Hf2Pt2InSb (space group I-42d), (110) facet, thickness t = 4.5 Å / DFT-r2SCAN / mean NN distance: 2.625 angstrom / film thickness t from the outermost nuclear positions: 2.828 angstrom / closest atom–atom distance: 2.520 angstrom
WFe2Ni (space group I-4m2), (100) facet, thickness t = 3.6 Å / DFT-r2SCAN / mean NN distance: 2.457 angstrom / film thickness t from the outermost nuclear positions: 2.277 angstrom / closest atom–atom distance: 2.399 angstrom
hexagonal Laves phase Be2Re, (10-10) facet, thickness t = 3.8 Å / DFT-PBEsol / mean NN distance: 2.213 angstrom / film thickness t from the outermost nuclear positions: 2.590 angstrom / closest atom–atom distance: 2.069 angstrom
Ti4SnTe8 (space group F-43m), (001) facet, thickness t = 11.2 Å / DFT-PBEsol / mean NN distance: 2.726 angstrom / film thickness t from the outermost nuclear positions: 8.987 angstrom / closest atom–atom distance: 2.621 angstrom
BaSrCdPBi (space group Cmc21), (100) facet, thickness t = 9.2 Å / DFT-HSE06 / mean NN distance: 2.852 angstrom / film thickness t from the outermost nuclear positions: 7.303 angstrom / closest atom–atom distance: 2.559 angstrom
SrMgAu (space group Pnma), (010) surface, 4.5 Å film / DFT-r2SCAN / mean NN distance: 2.827 angstrom / film thickness t from the outermost nuclear positions: 3.308 angstrom / closest atom–atom distance: 2.696 angstrom
MgNb2S4 (space group Pnnm), (100) facet, thickness t = 8.6 Å / DFT-r2SCAN / mean NN distance: 2.454 angstrom / film thickness t from the outermost nuclear positions: 7.706 angstrom / closest atom–atom distance: 2.410 angstrom
MnFeB3 (space group Cmcm), (001) facet, thickness t = 8.8 Å / DFT-r2SCAN / mean NN distance: 1.894 angstrom / film thickness t from the outermost nuclear positions: 7.479 angstrom / closest atom–atom distance: 1.653 angstrom
ordered Ta0.5Nb0.5W2 (space group P-3m1), (11-20) facet, thickness t = 9.0 Å / DFT-r2SCAN / mean NN distance: 2.689 angstrom / film thickness t from the outermost nuclear positions: 6.903 angstrom / closest atom–atom distance: 2.660 angstrom
In2Ga2BAs5 (space group I-4m2), (100) surface, 5.9 Å film / DFT-r2SCAN / mean NN distance: 2.390 angstrom / film thickness t from the outermost nuclear positions: 4.701 angstrom / closest atom–atom distance: 2.040 angstrom
BaLa3 (space group P4/mmm), (110) facet, thickness t = 10.5 Å / DFT-r2SCAN / mean NN distance: 3.615 angstrom / film thickness t from the outermost nuclear positions: 9.195 angstrom / closest atom–atom distance: 3.458 angstrom
stannite Cu2CdGeS4, (100) facet, thickness t = 13.6 Å / DFT-r2SCAN / mean NN distance: 2.258 angstrom / film thickness t from the outermost nuclear positions: 13.80 angstrom / closest atom–atom distance: 2.146 angstrom
ZrAuCu, (100) film, about 8 Å thick, with Ag for the outermost Au / DFT-PBEsol / mean NN distance: 2.691 angstrom / thickness between the outermost atoms: 6.938 angstrom / nearest-neighbour distance from a substitution site to the rest of the slab: 2.761 angstrom
CaAg2GeS4 (space group I222), (100) surface, 16.9 Å film / DFT-r2SCAN / mean NN distance: 2.395 angstrom / film thickness t from the outermost nuclear positions: 16.40 angstrom / closest atom–atom distance: 2.214 angstrom
zircon-type YbVO4, (100) facet, thickness t = 7.0 Å / DFT-PBEsol / mean NN distance: 1.783 angstrom / film thickness t from the outermost nuclear positions: 6.024 angstrom / closest atom–atom distance: 1.662 angstrom
TiSn3S8 (space group P2/m), nanosheet, 1L nanosheet / HSE06+D3 / mean NN distance: 2.504 angstrom / thickness between the outermost atoms: 2.934 angstrom / a-axis length: 3.584 angstrom / b-axis lattice constant: 12.52 angstrom
Hf2Ta2C3 (space group R3m), (11-20) surface, 6.4 Å film / DFT-r2SCAN / mean NN distance: 2.100 angstrom / film thickness t from the outermost nuclear positions: 4.984 angstrom / closest atom–atom distance: 2.020 angstrom
In4N3As (space group P3m1), (11-20) facet, thickness t = 3.7 Å / DFT-r2SCAN / mean NN distance: 2.117 angstrom / film thickness t from the outermost nuclear positions: 3.423 angstrom / closest atom–atom distance: 2.049 angstrom
MgPt4Pd4 (space group I4/mmm), (110) facet, thickness t = 11.8 Å / DFT-r2SCAN / mean NN distance: 2.734 angstrom / film thickness t from the outermost nuclear positions: 9.947 angstrom / closest atom–atom distance: 2.717 angstrom
Ti2CoAl (space group R3m), (11-20) surface, 4.3 Å film / DFT-PBEsol / mean NN distance: 2.401 angstrom / film thickness t from the outermost nuclear positions: 2.963 angstrom / closest atom–atom distance: 2.238 angstrom
VNi2Ga (space group I4/mmm), (100) surface, 7.8 Å film / DFT-PBEsol / mean NN distance: 2.391 angstrom / film thickness t from the outermost nuclear positions: 6.049 angstrom / closest atom–atom distance: 2.360 angstrom
Pd3Ni7 (space group C2/m), (100) facet, thickness t = 19.1 Å / DFT-PBEsol / mean NN distance: 2.493 angstrom / film thickness t from the outermost nuclear positions: 17.80 angstrom / closest atom–atom distance: 2.420 angstrom
SrIrNiZn, (11-20) surface slab, approximately 8 Å thick, with Ru on the outermost Ir sites / DFT-PBEsol / mean NN distance: 2.514 angstrom / thickness between the outermost atoms: 6.561 angstrom / nearest-neighbour distance from a substitution site to the rest of the slab: 2.328 angstrom
La2PdAs (space group Cmcm), (110) facet, thickness t = 8.1 Å / DFT-r2SCAN / mean NN distance: 2.904 angstrom / film thickness t from the outermost nuclear positions: 7.032 angstrom / closest atom–atom distance: 2.867 angstrom
V5WRu4 (space group P4/mmm), (101) facet, thickness t = 11.7 Å / DFT-r2SCAN / mean NN distance: 2.501 angstrom / film thickness t from the outermost nuclear positions: 10.80 angstrom / closest atom–atom distance: 2.400 angstrom
Y5RuCu4, (110) surface slab, approximately 7 Å thick, with Au on the outermost Cu sites / DFT-PBEsol / mean NN distance: 2.892 angstrom / thickness between the outermost atoms: 5.080 angstrom / nearest-neighbour distance from a substitution site to the rest of the slab: 2.869 angstrom
V2MoB4 (space group Immm), (100) facet, thickness t = 6.0 Å / DFT-r2SCAN / mean NN distance: 1.960 angstrom / film thickness t from the outermost nuclear positions: 4.588 angstrom / closest atom–atom distance: 1.738 angstrom
NiAl6 (space group R-3), (11-20) surface, 11.0 Å film / DFT-r2SCAN / mean NN distance: 2.593 angstrom / film thickness t from the outermost nuclear positions: 10.11 angstrom / closest atom–atom distance: 2.522 angstrom
Ta3Mo, (001) surface slab, slab thickness ca. 11 Å, Miller indices {332} in the underlying cubic lattice, Hf substitution at the outermost Ta positions / DFT-PBEsol / mean NN distance: 2.698 angstrom / thickness between the outermost atoms: 10.21 angstrom / nearest-neighbour distance from a substitution site to the rest of the slab: 2.775 angstrom
Ni4Au3 (space group I4/mmm), (100) facet, thickness t = 4.1 Å / DFT-PBEsol / mean NN distance: 2.437 angstrom / film thickness t from the outermost nuclear positions: 3.656 angstrom / closest atom–atom distance: 2.236 angstrom
CaLa2As2 (space group P4/mbm), (100) surface, 12.0 Å film / DFT-r2SCAN / mean NN distance: 2.977 angstrom / film thickness t from the outermost nuclear positions: 10.43 angstrom / closest atom–atom distance: 2.900 angstrom
CsAlCl4 (space group Pnma), (100) facet, thickness t = 11.6 Å / DFT-HSE06 / mean NN distance: 2.374 angstrom / film thickness t from the outermost nuclear positions: 11.19 angstrom / closest atom–atom distance: 2.126 angstrom